First-principles data

[MACE-MPA-0 (machine-learned potential)] Cr2Rh2C (R-3m), (10-11) surface, 7.0 Å film: surface formation energy = 2.13 J/m^2